Rb2LiVCl6 (C2/m) by r2SCAN+U+rVV10 => hole effective mass perpendicular to the bc plane 12 m_e, effective hole mass parallel to b 30 m_e, hole effective mass along c 47 m_e
NaPbFeO4 (Pmc21) by r2SCAN+U => mh* along a 1.6 m_e